Calculated properties

r²SCAN predicts that 2H-NaTaS2 has a net moment of 0.00 μB/atom. r2SCAN+rVV10 predicts that KBeP (space group #129) has a net moment of 0.00 μB/atom. GGA-PBE gives CsAuS (space group #63) a net moment of 0.00 μB/atom. GGA-PBE gives La2HfN3Cl (space group #129) a net moment of 0.00 μB/atom. HSE06 predicts that LiLu2NbO6 (space group #146) has a net moment of 0.00 μB/atom. r2SCAN+rVV10 gives Zr3Se2Br6 (space group #164) a net moment of 0.00 μB/atom. r²SCAN predicts that δ-ZnCl2 has a net moment of 0.00 μB/atom. r²SCAN gives NaAlMo2O8 (space group P-3m1) a net moment of 0.00 μB/atom. r²SCAN gives NaZnBi (space group #194) a net moment of 0.00 μB/atom. r2SCAN+U predicts that FeBrF2 (space group P4/nmm) has a net moment of 0.00 μB/atom. r²SCAN predicts that KHgIn (space group #62) has a net moment of 0.00 μB/atom. r²SCAN gives Tl2MnSe4 (space group #82) a net moment of 0.00 μB/atom. r²SCAN predicts that LiMoN2 (space group #160) has a net moment of 0.08 μB/atom. GGA-PBE gives K5AuO2I2 (space group #55) a net moment of 0.00 μB/atom. r2SCAN+rVV10 gives PbF2 (space group P-62c) a net moment of 0.00 μB/atom. r²SCAN predicts that CaCuO2 (space group Cmcm) has a net moment of 0.00 μB/atom.